Task: estimate the PET-OMat-S (machine-learned potential) result for Ru₃Ag₂NiAl₂ (P4/mmm, No. 123).
Answer: bulk modulus 150 GPa

Task: estimate the SevenNet-0 (machine-learned potential) result for Y₂ScRu₉ (R3̄m, No. 166).
Answer: bulk modulus 207 GPa

Q: What does PET-OMAD-S (machine-learned potential) give for B₅PBi₂Sb₂ (Imm2, No. 44)?
A: The bulk modulus is 98 GPa.

Q: What does PET-OMat-S (machine-learned potential) give for PdNi₂ (C2/m, No. 12)?
A: The bulk modulus is 185 GPa.

Q: What does PET-OMat-S (machine-learned potential) give for Co₃Ga (Cmcm, No. 63)?
A: The bulk modulus is 175 GPa.

Q: What does r2SCAN give for B1 hafnium(III) nitride?
A: The bulk modulus is 284 GPa.
In the lab, it shows a bulk modulus of 260 GPa.

Task: estimate the r2SCAN result for MnFePtNi₅ (Amm2, No. 38) (on the lattice of MnFeCoNi5).
Answer: bulk modulus 271 GPa

Task: estimate the PBEsol result for NaInMoF₆ (P312, No. 149) (on the lattice of NaInTiF6).
Answer: bulk modulus 26 GPa

Task: estimate the r2SCAN result for Be₄OsGe (F4̄3m, No. 216).
Answer: bulk modulus 189 GPa

Q: What does PBEsol give for TiNbCo₆ (Fm3̄m, No. 225)?
A: The bulk modulus is 251 GPa.

Task: estimate the PET-OMat-S (machine-learned potential) result for Zr₄Cd (C2/m, No. 12).
Answer: bulk modulus 79 GPa

Q: What does HSE06 give for Ti₂BiAs (R3̄m, No. 166) (on the lattice of Zr2BiAs)?
A: The bulk modulus is 47 GPa.

Q: What does rVV10 give for YFeC2 (P4/nmm)?
A: The bulk modulus is 168 GPa.

Task: estimate the MACE-MPA-0 (machine-learned potential) result for Ca2NiGe2 (C2/m).
Answer: bulk modulus 54 GPa

Task: estimate the PET-OMat-S (machine-learned potential) result for CaZnBiSb (I4/mmm, No. 139) (on the lattice of SrZnBiSb).
Answer: bulk modulus 18 GPa

Task: estimate the MACE-MPA-0 (machine-learned potential) result for Ta2Ti3C2N3 (P3m1).
Answer: bulk modulus 272 GPa